DFT results

Calculations on LaBi2Cu2O4Se2 (space group I4/mmm) with r2SCAN+rVV10 yield a width of hyperbolic range of 0.43 eV and a mean interband ε2 from 800 to 2500 nm of 3.0.
With r2SCAN+rVV10, we obtain for C12H12AgN3O3S (space group P-1) a nearest neighbours (C–H) of 1.08 Å, a nearest neighbours (O–N) of 1.24 Å, a nearest neighbours (C–N) of 1.34 Å, a nearest neighbours (C–C) of 1.38 Å, a nearest neighbours (C–S) of 1.83 Å and a nearest neighbours (Ag–N) of 2.30 Å.
Calculations on Rb2Pb2Ti2O7 (space group P-3m1) with r2SCAN shifted to the HSE06 gap yield a refractive index at long wavelengths of 1.92, an electronic permittivity of 3.68, a refractive index at 589 nm of 1.98, a birefringence at long wavelengths of 0.085, a birefringence at 589 nm of 0.101 and a Abbe number of 22.
Calculations on NiFe2(PO4)2 (space group P2_1/c) with r2SCAN+U yield an other spins edge below the valence band top of 0.02 eV and an other spins edge above the conduction band bottom of 0.56 eV.
Calculations on ordered Cs0.5Na0.5TcO4 (space group R-3m) with r2SCAN shifted to the HSE06 gap yield a refractive index at long wavelengths of 1.90, an electronic permittivity of 3.62, a refractive index at 589 nm of 1.96, a birefringence at long wavelengths of 0.005, a birefringence at 589 nm of 0.006 and a Abbe number of 23.
Calculations on PrUO4 (space group R-3m) with r2SCAN+U yield a nearest neighbours (U–O) of 2.13 Å and a nearest neighbours (Pr–O) of 2.47 Å.
Calculations on Sr2Pd4Bi3 (space group Cmce) with DFT (r2SCAN) yield a width of hyperbolic range of 0.00 eV and a mean interband ε2 from 800 to 2500 nm of 34.
With DFT (r2SCAN), we obtain for Sr2Pt3Au4 (space group Fmmm) a plasma frequency of 3.79 eV, a rms Fermi velocity of 6.37 ×10⁵ m/s, a resistivity times mean free path of 22.7 ×10⁻¹⁶ Ω m², a lowest plasma frequency of 3.57 eV, a highest plasma frequency of 3.91 eV and a resistivity times mean free path along best axis of 19.7 ×10⁻¹⁶ Ω m².
Calculations on Pd8ZnSi2 (space group C2/m) with DFT (r2SCAN) yield a nearest neighbours (Pd–Si) of 2.36 Å and a nearest neighbours (Pd–Zn) of 2.54 Å.
Calculations on La3Te4Br (space group Pnma) with r2SCAN+rVV10 shifted to the HSE06 gap yield a calculated onset above band gap of 0.79 eV, an onset of direct absorption at 10 per μm of 2.47 eV, a direct absorption at 589 nm of 6.1 per μm and an efficiency of an ideal solar cell 0.5 μm thick by direct absorption of 8.5 %.
Calculations on Sc6CoSn2 (space group P-62m) with DFT (r2SCAN) yield a resistivity times mean free path along worst axis of 47.2 ×10⁻¹⁶ Ω m² and a spin polarisation of current of 20 %.
With r2SCAN+rVV10, we obtain for C24H24MnN6O8S2 (space group P-1) a nearest neighbours (H–O) of 0.98 Å, a nearest neighbours (N–H) of 1.02 Å, a nearest neighbours (H–C) of 1.08 Å, a nearest neighbours (N–N) of 1.26 Å, a nearest neighbours (C–C) of 1.38 Å and a nearest neighbours (O–S) of 1.46 Å.
With DFT (r2SCAN), we obtain for the 99Ru Mössbauer spectrum of Hf4Ru3Rh (space group I4/mmm) a mean isomer shift against Ru metal of -0.09 mm/s.
Calculations on AcRuPN (space group P4/nmm) with DFT (r2SCAN) yield a mean Bader charge (Ac) of 1.89 e, a mean Bader charge (Ru) of -0.28 e, a mean Bader charge (P) of 0.40 e and a mean Bader charge (N) of -2.02 e.
Calculations on Sr2MgRh4As3 (space group P-4m2) with DFT (r2SCAN) yield a colour CIELAB (L*) of 78, a colour CIELAB (a*) of -2, a colour CIELAB (b*) of 6 and a colour CIELAB (C*) of 7.
Calculations on CaAgGa4 (space group Cmcm) with DFT (r2SCAN) yield an elastic constant (C11) of 94.6 GPa, an elastic constant (C12) of 44.8 GPa, an elastic constant (C13) of 49.2 GPa, an elastic constant (C22) of 118 GPa, an elastic constant (C23) of 34.5 GPa and an elastic constant (C33) of 97.2 GPa.
With DFT (r2SCAN), we obtain for CaYPdCu (space group Amm2) a plasma frequency of 4.19 eV, a rms Fermi velocity of 4.90 ×10⁵ m/s, a resistivity times mean free path of 15.0 ×10⁻¹⁶ Ω m², a lowest plasma frequency of 3.39 eV, a highest plasma frequency of 4.79 eV and a resistivity times mean free path along best axis of 12.4 ×10⁻¹⁶ Ω m².
With r2SCAN+rVV10, we obtain for KTlPaCl6 (space group P-31c) a nearest neighbours (Pa–Cl) of 2.65 Å, a nearest neighbours (K–Cl) of 3.11 Å and a nearest neighbours (Tl–Cl) of 3.17 Å.
With DFT (r2SCAN), we obtain for LaPt4Zn (space group Cmmm) a resistivity times mean free path along worst axis of 16.8 ×10⁻¹⁶ Ω m².
Calculations on Ra2LaIrO6 (space group Fm-3m) with DFT (r2SCAN) yield a net moment of 0.20 μB per atom.
Calculations on CaMgSi2 (space group Pnma) with DFT (r2SCAN) yield a resistivity times mean free path along worst axis of 375 ×10⁻¹⁶ Ω m².
Calculations on Y3NiZn3 (space group Imm2) with DFT (r2SCAN) yield an energy of formation of -0.38 eV per atom.
With DFT (r2SCAN), we obtain for SrAu3In4 (space group P4/mmm) a states at Fermi level with spin-orbit coupling of 0.38 per eV per atom.
Calculations on DySI (space group Pmmn) with r2SCAN+rVV10 (remark: 4f levels left out) yield an energy above hull of 0.0 meV/atom, a density of 5.26 g/cm³ and a formation energy with spin-orbit coupling of -2.064 eV/atom. As measured, DySI (hexagonal) has a density of 5.23 g/cm³ (X-ray density).